DFT results

MgZnSe2 [P-4m2], Co_i, an ordered alloy; DD-RSH-CAM; shortest Co–Se bond length, q = +2 2.47 angstrom; shortest Co–Se bond length, q = +1 2.41 angstrom